DFT results

Task: estimate the DFT (r2SCAN) result for ScRa<sub>2</sub>O<sub>3</sub>F (I4mm).
Answer: avg. on-site spring constant k of Ra 108 N/m, avg. on-site spring constant k of Sc 263 N/m, avg. on-site spring constant k of O 126 N/m and avg. on-site spring constant k of F 45 N/m